Simulation summary

compound, system, functional, remark, result
"Bi-doped Si (Fd-3m, 3.9×10²⁰ cm⁻³, 0.781 at.% substitutional Bi)", "periodic array of neutral dopants, at the undoped r2SCAN lattice, no spin-orbit coupling", LAK on r2SCAN geometries, the same calculation in HSE06 missed its lab check, theoretical change in Eg on adding as many electrons to the undoped host in jellium -0.002 eV; optical effective mass of the undoped host with the same number of electrons added in a jellium background 0.341 m_e; intraband plasma frequency of the pure host at equal electron doping with a homogeneous neutralizing background 1.25 eV
α-cristobalite SiO₂(101) with a single-silanol density of 4.9 × 10^14 cm⁻², "etch step (*NH)2(*O)SiF + HF(g) + NH3(g) → (*NH)(*O)SiF2···*NH2 + NH3(g) (HF adding across the Si-N back bond, with NH3 as the proton's relay; NH in place of two of the site's O neighbours), 1.63 nm² cell", r2SCAN+rVV10, -, "d_Si-F (new bond, product) 1.62 angstrom; d_N-H (new bond, product) 1.02 angstrom"
reactant complex of the gas-phase ligand exchange Al(CH3CH(CH3)O)(CH3)2 + SiH3N(CH3)2 → Al(CH3CH(CH3)O)(N(CH3)2)(CH3) + SiH3CH3, singlet, ωB97X-D3(BJ), -, S − S(separated reactants) at 298 K and 1 bar -223.3 J/(mol K); r(O–Si) for the extra bond linking the two reactants 2.01 angstrom; Mayer bond order of the extra oxygen–silicon bond connecting the two reactant fragments 0.46; sum of Hirshfeld charges on the atoms of the first reactant -0.06 e
interstitial H in amorphous In-Ga-O with an In/Ga atomic ratio of 1/1, -, r2SCAN meta-GGA, "a learned potential made the glass; not checked against measurements; the RPA puts such levels lower in energy; some of its traps are shallow in r2SCAN, and may ionise in a larger cell", "standard deviation of the (+1/-1) charge transition level over sites 0.17 eV; σ of ε(+1/-1) over sites, after any downhill hop at each charge 0.16 eV"
"SiHMe3 adsorbed on Si0.5Ge0.5(100)-(2×1), with one Cl on each dimer atom", "coverage 0.82 per nm², intact", r2SCAN+rVV10, not checked against measurements; one random arrangement of the alloy, ΔE_ads (negative means binding) -0.27 eV
uncovered (110) surface of TiO₂ in the rutile structure, "reaction Ti(acac)3* + Hacac(g) → Ti(acac)4* + H* (on O) at a top Ti atom (originally bonded to 5 O), 1.15 nm² cell", r2SCAN+rVV10, not checked against measurements; a state may be metastable; crowded by its periodic images; sensitive to the slab's thickness, reaction energy of the ligand's uptake -0.32 eV
H-passivated Si(100)-2×1 surface made up of H–Si–Si–H dimers, "band of the antisymmetric C-H stretch of CH2 bonded to two C (mixed with the antisymmetric C-H stretch of CH2 bonded to C and Si; one mode per cell) at the reacting site after the step Si-H* + Si(nPr)(OMe)3 → Si-Si(nPr)(OMe)2* + MeOH, 1.2 nm² cell", DFT (PBEsol), the product may have lower forms, harmonic wavenumber 2955 cm⁻¹
Ir adatom on free-standing O-doped 1H-WSe₂ monolayer (one upper-face Se replaced by O), -, HSE06+rVV10 on r2SCAN+rVV10 geometries, not checked against measurements; the saddle is unconfirmed, "permeation barrier across the sheet, referenced to the lowest-energy site 1.91 eV"